Simulation summary

1. gas-phase reaction SiMe2(NMe2)2 + H2O → SiMe2(NMe2)(OH) + HNMe2: r2SCAN-D4//PBE0-D3(BJ) (remark: not checked against measurements; the barrier from the reactants' complex may be much higher) ΔH‡ (298 K), one step, relative to separated reactants 74.8 kJ mol⁻¹
2. gas-phase proton-transfer reaction IrF<sub>6</sub> + HCOOH → Ir(HCOO)F<sub>5</sub> + HF: PBE0-D3(BJ)//ωB97X-D3(BJ) (remark: the same calculation in ωB97M-V missed its lab check on activation energies; strong spin-orbit coupling is left out) activation enthalpy ΔH‡ at 298 K (quartet pathway, relative to isolated reactants) 145.8 kJ mol⁻¹
3. the gas-phase reaction MgH2 + NH3 → MgH(NH2) + H2: PBE0-D3(BJ) (remark: not checked against measurements; the barrier from the reactants' complex may be much higher) ΔH‡ (298 K), one step, relative to separated reactants 0.6 kJ mol⁻¹, activation entropy at 298 K and 1 bar for a single step, relative to separated reactants -117 J/(mol K)
4. gas-phase reaction RuF3 + SiH4 → RuHF2 + SiH3F: PBE0-D3(BJ) (remark: not checked against measurements; the reactants first form a complex; oxidative addition wasn't searched) ΔH‡ (298 K), one step, relative to separated reactants -39.1 kJ mol⁻¹, activation entropy at 298 K and 1 bar for a single step, relative to separated reactants -139 J/(mol K)
5. silylation channel of the gas-phase SiHCl<sub>3</sub> + Si<sub>2</sub>Cl<sub>6</sub> reaction leading to SiHCl<sub>2</sub>SiCl<sub>3</sub> + SiCl<sub>4</sub>: PBE0-D3(BJ)//ωB97X-D3(BJ) (remark: not checked against measurements) ΔH‡(298 K) relative to separated reactants on the singlet surface 275.0 kJ mol⁻¹
6. gas-phase reaction Rh(iPr-amd)3 + NH3 → Rh(NH2)(iPr-amd)2 + HiPr-amd, iPr-amd: N,N'-diisopropylacetamidinato: ωB97M-V//PBE0-D3(BJ) (remark: not checked against measurements; the saddle lies below the separated products; the barrier from the reactants' complex may be much higher) ΔH‡ (298 K), one step, relative to separated reactants 9.8 kJ mol⁻¹, one-step free-energy barrier at T = 298 K and p = 1 bar, measured from the isolated reactants 62 kJ mol⁻¹, one-step free-energy barrier at T = 500 K and p = 1 bar, measured from the isolated reactants 95 kJ mol⁻¹, one-step free-energy barrier at T = 700 K and p = 1 bar, measured from the isolated reactants 128 kJ mol⁻¹
7. the gas-phase protolysis SiHCl3 + N2H4 → SiHCl2NHNH2 + HCl: PBE0-D3(BJ)//ωB97X-D3(BJ) (remark: the same calculation in ωB97M-V missed its lab check on activation energies) ΔH‡(298 K) relative to separated reactants on the singlet surface 28.0 kJ mol⁻¹
8. gas-phase reaction Ta(NtBu)(NEt2)3 → Ta(NtBu)(NHEt)(NEt2)2 + C2H4: r2SCAN-D4//PBE0-D3(BJ) (remark: not checked against measurements) ΔH‡ (298 K), one step 267.6 kJ mol⁻¹